Simulation summary

MoP (molybdenum phosphide) (P-6m2), Ga diffusion by exchange with a vacancy, replacing molybdenum, with a molybdenum-site vacancy as its partner | optB86b-vdW on r2SCAN geometries (remark: the same calculation in r2SCAN missed its lab check; a structure wasn't relaxed in its final electronic state) | E_a for diffusion at constant c_v 3.22 eV